Simulation summary

monoclinic Mg3BeTe2S2 [Cm, monoclinic] by r2SCAN meta-GGA -> density 3.307 g/cm3, average nearest-neighbor distance 2.414 Å, lattice parameter a 13.96 Å, b-axis lattice constant 4.092 Å, lattice parameter c 7.182 Å, cell angle beta (conventional cell) 100.9 °